Simulation summary

Crystal  System  Theory  Remark  Result
free-standing HfO$_{2}$ slab (parent phase: non-polar orthorhombic Pbcn, orientation: (100), cation layers: 6)  Miller indices refer to a 4.9 × 5.7 × 5.2 Å cell, 1 O per 30 Å² cell on each surface replaced by 2 F each  HSE06 on r2SCAN+rVV10 geometries  this method missed its lab check; the k-mesh can miss a band edge  IE from the bulk valence band edge (two-face mean) 9.65 eV
free-standing Hf$_{0.5}$Zr$_{0.5}$O$_{2}$ slab (parent phase: non-polar orthorhombic Pbcn, orientation: (100), cation layers: 6)  indices in the a, b, c = 4.9, 5.7, 5.2 Å setting, Hf/Zr alternating plane by plane, adsorbate-free  r2SCAN+rVV10  not checked against measurements; the k-mesh can miss a band edge  energy from the valence band maximum to the vacuum level (average of both surfaces) 7.59 eV; χ (mean of both faces) 3.02 eV; calculated band gap E$_{g}$ (counting any surface states) 4.57 eV